Simulation summary

According to PBEsol, neutral V_La in Ru2LaGeSi in I4mm (supercell size: 25 atoms) has a mean density of states in a window of roughly ±0.4 eV centred on EF of 0.539 states/eV per atom. At the PBEsol level, a (110) slab of ZnFeTi4 in P4/mmm (8.3 Å thick film) shows a surface energy γ of 2.16 J/m^2. At the r²SCAN level, Sc3SnO in P4/mbm shows a calculated energy gap of 0.00 eV. At the PBEsol level, Nb substituting for Ti (8-fold site) in Ti5Ge3 in P63/mcm (1 in 20) shows a mean density of states in a window of roughly ±0.4 eV centred on EF of 0.737 states/eV per atom. At the BEEF-vdW level, Pd substituting for Rh in MnRh2S4 in I41/amd (1 in 8) shows a ΔE_sub of 1.04 eV. At the HSE06 level, a (010) slab of Cu2SiS2Se in Imm2 (11.0 Å thick film) shows an ionization energy of 5.26 eV. At the r2SCAN+D3(BJ)-ATM level, Mg substituting for Nb in 1T-NbS2 in P-3m1 (25% Mg) shows a mean density of states in a window of roughly ±0.4 eV centred on EF of 0.286 states/eV per atom. At the SevenNet-0 (machine-learned potential) level, neutral Al_As (next to 4 In) in ordered In0.8Al0.2As0.8Sb0.2 in I-4m2 (30-atom simulation cell, with respect to the elemental phases) shows a formation energy of 1.33 eV. At the PBEsol level, BaMgAu in P-6m2 shows a mean density of states in a window of roughly ±0.4 eV centred on EF of 0.714 states/eV per atom. At the LDA level, Rh3W in Pmmn (remark: doubtful: it includes the strain energy of another functional's geometry) shows a heat of formation of -0.27 eV/atom. At the SevenNet-0 (machine-learned potential) level, neutral V_S in EuRbS2O8 in C2/c (48-atom simulation cell, with respect to the elemental phases) shows a formation energy of 9.00 eV. At the r²SCAN level, InZr4Ti in P2/m shows a Debye temperature ΘD from the average sound velocity of 291.9 K. According to WC, ε-Fe has a mean density of states in a window of roughly ±0.4 eV centred on EF of 1.270 states/eV per atom. At the DD-r2SCANH level, Cr_Mg in NiAs-type MgTe (1 of 24 replaced) shows a total spin moment per cell of 4 μ_B and a largest local magnetic moment (spin contribution) of 3.859 μ_B. According to PBEsol, N substituting for O in Ba2HfFeO6 in Fm-3m (1 in 18) has a mean density of states in a window of roughly ±0.4 eV centred on EF of 0.283 states/eV per atom, a spin polarization near the Fermi level of -76.71 %, a total spin moment per cell of 7 μ_B and a largest local magnetic moment (spin contribution) of 1.736 μ_B. At the MACE-MPA-0 (machine-learned potential) level, neutral V_Zn in GaZnFe2 in P4/mmm (32-atom simulation cell, with respect to the elemental phases) shows a formation energy of 1.17 eV. According to HSE12s, neutral Ar_i in ordered YPt2Ge1.5Si0.5 in P-4m2 (supercell size: 30 atoms) has a mean density of states in a window of roughly ±0.4 eV centred on EF of 0.278 states/eV per atom. At the r2SCAN+D3(BJ) level, VZrSe4 in P2/m shows a heat of formation of -1.15 eV/atom. According to HSE06, neutral H_i in Nb2Ta in Cmmm (24-atom supercell, Ta-rich conditions) (remark: doubtful: it includes the strain energy of another functional's geometry) has a formation energy of -0.68 eV. At the HSE06 level, ordered CsMg0.5Zn0.5AgS2 in C222 shows an average distance from Zn to its 4 nearest neighbors of 2.396 Å. According to HSE06, a (100) slab of Al2Fe3 in Fdd2 (6.4 Å thick film) (remark: doubtful: it includes the strain energy of another functional's geometry) has a surface energy γ of 1.70 J/m^2. According to BEEF-vdW, a neutral Sn vacancy in SnGe11 in R3 (48-atom cell, Sn-rich) (remark: doubtful: it includes the strain energy of another functional's geometry) has a formation energy of 1.42 eV. At the r2SCAN+D3(BJ) level, a (11-20) slab of SnBaO3 in R-3 (11.4 Å thick film) shows an ionization energy of 5.83 eV. In the lab, SnBaO3 (Pm-3m) shows an ionisation energy of 7.01 eV. At the PBEsol level, Cd2SiGeP4 in I-4 shows a heat of formation of -0.16 eV/atom. According to HSE06, Pd2PtHf in P4/mmm (remark: doubtful: it includes the strain energy of another functional's geometry) has a heat of formation of -1.13 eV/atom. At the HSE06 level, ScBN2 in P3m1 shows a heat of formation of -0.76 eV/atom. At the r²SCAN level, Nb_Ba in cubic MoBaO3 (1 of 8 replaced) (remark: doubtful: the cell's symmetry or starting geometry may have kept it from a lower structure) shows a mean density of states in a window of roughly ±0.4 eV centred on EF of 0.462 states/eV per atom. According to r²SCAN, neutral Al_Ag in Al2AgCo2 in R3m (35-atom simulation cell, with respect to the elemental phases) has a formation energy of -0.86 eV. According to PBEsol, the (100) surface of Cd5OS4 in I-4m2 (8.1 Å film) (remark: doubtful: the cells may differ in a second way, such as a distortion that only some of them made, so their differences needn't come from the stated change) has an ionization energy of 5.83 eV. At the LDA level, the (001) surface of CoAl12 in Im-3 (7.4 Å film) (remark: doubtful: it includes the strain energy of another functional's geometry) shows a surface energy γ of 1.15 J/m^2. According to HSE06, a thin (100)-oriented layer of SnPb2S3 (~8 Å thick ({110} of the parent cubic lattice), outermost Pb replaced by Cd) has a calculated direct gap Eg,dir of 1.544 eV. According to HSE06, BiPd8P3 in Cm (remark: doubtful: the cell and its end members may not have kept one structure) has an enthalpy of mixing ΔH_mix from the Cmc21 end members Pd2P and Pd2Bi of -11.57 meV/atom.